[HSE06] InAlO3 (No. 194): formation energy = -2.36 eV per atom
[r²SCAN] MnCu7 (No. 225): formation energy = 0.01 eV per atom
[HSE06] Sr6GeN2Se (Pmn21): formation energy = -0.89 eV per atom
[r2SCAN+rVV10] AsS2 (No. 4): formation energy = -0.12 eV per atom